crystal  space group  method  magnetic moment [μB/atom]
barium aluminum tantalum oxide (Ba2AlTaO6)  Fm-3m, #225  r2SCAN meta-GGA  0.00
La3WO6Cl3  P63/m, #176  r2SCAN meta-GGA  0.00